| formula | symmetry | functional | remark | magnetic moment [Bohr magnetons per atom] |
|---|---|---|---|---|
| AlHf₁₅N₈ | Imm2 | r2SCAN meta-GGA | - | 0.00 |
| Ba9Ca17PdO27 | P3m1 | r2SCAN0 | the magnetic order is undecided | 0.04 |
| TaMo₃Ga₂C₂ | P3m1 | r2SCAN meta-GGA | - | 0.00 |
| CdZn₄Te₄S | Imm2 | r2SCAN+rVV10 | - | 0.00 |
| Cs₂AgTaS₄ | Fddd | r2SCAN+rVV10 | - | 0.00 |
| SnSiO₃ | P2/c | r2SCAN meta-GGA | - | 0.00 |
| MnVO₄ | C2/c | r2SCAN meta-GGA | - | 0.00 |
| CaLa₂GeO₆ | P2₁/c | r2SCAN meta-GGA | - | 0.00 |